Calculated properties

[DFT-PBEsol] MgHfPtZn (F4̄3m, no. 216), biaxially strained by +1.5% in the (001) plane: density of states within about 0.2 eV of the Fermi level = 0.452 states/eV per atom, mean Fermi velocity = 4.232 10⁵ m/s, energy relative to the unstrained cell = 2.510 meV/atom, mean in-plane stress, positive in tension = 1.696 GPa
[DFT-r2SCAN] Ru₂Cu (P6₃/mmc, no. 194): density of states within about 0.2 eV of the Fermi level = 1.116 states/eV per atom, Drude plasma energy (mean over directions) = 6.881 eV, Drude plasma energy (in the basal plane) = 7.420 eV, Drude plasma energy (along c) = 5.653 eV, resistivity times mean free path, ρλ (mean over directions) = 5.289 10⁻¹⁶ Ω m², resistivity times mean free path, ρλ (in the basal plane) = 4.498 10⁻¹⁶ Ω m²
[DFT-HSE06] ZrIr2Zn (P4/mmm): density of states within about 0.2 eV of the Fermi level = 0.156 states/eV per atom, shear modulus (Hill average) = 88.23 GPa, Young's modulus (Hill average) = 233.6 GPa, elastic constant C11 = 303.5 GPa, elastic constant C12 = 156.3 GPa, elastic constant C13 = 193.4 GPa
[LDA (VWN)] Ta8Ag (I4/mmm): density of states within about 0.2 eV of the Fermi level = 0.901 states/eV per atom
[r²SCAN+rVV10] ZrTe₂ (R3̄m, no. 166), -1.2% [112̄0] uniaxial strain: density of states within about 0.2 eV of the Fermi level = 0.229 states/eV per atom, mean Fermi velocity = 4.541 10⁵ m/s
[DFT (LDA)] MgWRh₂ (P4/mmm, no. 123), biaxially strained by +4.5% in the (100) plane: density of states within about 0.2 eV of the Fermi level = 0.708 states/eV per atom
[PBEsol+SOC] cubic BaNbO₃: density of states within about 0.2 eV of the Fermi level = 0.242 states/eV per atom
[DFT-PBEsol] PtAu3 (C2/m), -2.4% biaxial strain in the (001) plane: density of states within about 0.2 eV of the Fermi level = 0.379 states/eV per atom, mean Fermi velocity = 8.194 10⁵ m/s, energy relative to the unstrained cell = 7.121 meV/atom, mean in-plane stress, positive in tension = -3.054 GPa
[r²SCAN-L] BaIr₂Cu (R3m, no. 160): density of states within about 0.2 eV of the Fermi level = 1.083 states/eV per atom, mean Fermi velocity = 2.382 10⁵ m/s
[DFT-PBEsol] Mo₂Ru₄AgAl (R3̄m, no. 166), -1.2% [0001] uniaxial strain: density of states within about 0.2 eV of the Fermi level = 0.355 states/eV per atom, energy relative to the unstrained cell = 2.040 meV/atom, uniaxial stress, positive in tension = -3.831 GPa
[mBEEF] TaCoNiCu (Pmmm, no. 47): density of states within about 0.2 eV of the Fermi level = 1.258 states/eV per atom, mean Fermi velocity = 1.992 10⁵ m/s
[DFT-HSE06] AuCu₄Sn (F4̄3m, no. 216): density of states within about 0.2 eV of the Fermi level = 0.312 states/eV per atom
[WC] beta-MoB₂: density of states within about 0.2 eV of the Fermi level = 0.315 states/eV per atom
[DFT (LDA)] RhNi₃Al₄ (Im3̄m, no. 229): density of states within about 0.2 eV of the Fermi level = 0.521 states/eV per atom
[DFT-HSE06] Y₃Ir₂CuAl₃ (P6̄2m, no. 189): density of states within about 0.2 eV of the Fermi level = 0.417 states/eV per atom
[r²SCAN-L] Nb3Pd2 (I4/mmm), +3% biaxial strain in the (001) plane: density of states within about 0.2 eV of the Fermi level = 0.917 states/eV per atom
[HSE03] YC (R-3m): density of states within about 0.2 eV of the Fermi level = 0.373 states/eV per atom, mean Fermi velocity = 3.618 10⁵ m/s
[DFT-HSE06] ErAuCu₄ (F4̄3m, no. 216), biaxially strained by +1.2% in the (001) plane: density of states within about 0.2 eV of the Fermi level = 0.406 states/eV per atom, spin polarisation near the Fermi level = -20.10 %, largest spin moment on one atom = 3.073 μB
[MS-PBEl] SrPdCu₄ (P6̄m2, no. 187): density of states within about 0.2 eV of the Fermi level = 0.288 states/eV per atom
[r²SCAN+rVV10] ZrRuAuZn (Pmmm, no. 47), cell parameters taken from ZrRuRhZn: density of states within about 0.2 eV of the Fermi level = 0.703 states/eV per atom, mean Fermi velocity = 3.476 10⁵ m/s
[SOGGA] NiZnGa (Imma): density of states within about 0.2 eV of the Fermi level = 0.360 states/eV per atom
[r²SCAN+rVV10] VHfS₃Se (P3m1, no. 156): density of states within about 0.2 eV of the Fermi level = 0.251 states/eV per atom, spin polarisation near the Fermi level = 86.35 %, largest spin moment on one atom = 1.294 μB
[DFT-HSE06] HfV₂ (I4/mmm, no. 139): density of states within about 0.2 eV of the Fermi level = 0.707 states/eV per atom, mean Fermi velocity = 3.323 10⁵ m/s
[r²SCAN+rVV10] Ti₃S₂Te₄ (P3m1, no. 156), at a pressure of 6 GPa (remark: doubtful: the average over energy may be far from the value at the Fermi level itself, and can even change the other way): density of states within about 0.2 eV of the Fermi level = 0.391 states/eV per atom
[MGGAC] RuNi (P4/nmm): density of states within about 0.2 eV of the Fermi level = 1.289 states/eV per atom, mean Fermi velocity = 3.633 10⁵ m/s
[MS1] ScRuGa5 (P4/mmm): density of states within about 0.2 eV of the Fermi level = 0.342 states/eV per atom
[AM05] hexagonal WC (P-6m2): density of states within about 0.2 eV of the Fermi level = 0.147 states/eV per atom
[TM] BaNi₂Cd (R3̄m, no. 166): density of states within about 0.2 eV of the Fermi level = 0.656 states/eV per atom, mean Fermi velocity = 4.484 10⁵ m/s
[HSEsol+SOC] Ni₂AuCd (P4/mmm, no. 123), +1% [100] uniaxial strain, lateral dimensions fixed: density of states within about 0.2 eV of the Fermi level = 0.332 states/eV per atom, mean Fermi velocity = 6.396 10⁵ m/s
[DFT-HSE06] Nb₃Rh (Pm3̄n, no. 223), +1% [110] uniaxial strain: density of states within about 0.2 eV of the Fermi level = 0.389 states/eV per atom, energy relative to the unstrained cell = 1.212 meV/atom, uniaxial stress, positive in tension = 2.344 GPa
[optPBE-vdW] La₂PSe (P4/mmm, no. 123): density of states within about 0.2 eV of the Fermi level = 0.421 states/eV per atom, mean Fermi velocity = 6.131 10⁵ m/s, Drude plasma energy (mean over directions) = 3.953 eV, Drude plasma energy (in the basal plane) = 3.944 eV, Drude plasma energy (along c) = 3.971 eV, resistivity times mean free path, ρλ (mean over directions) = 20.53 10⁻¹⁶ Ω m²
[DFT-HSE06] SrAu₂Ge₂ (I4/mmm, no. 139): density of states within about 0.2 eV of the Fermi level = 0.357 states/eV per atom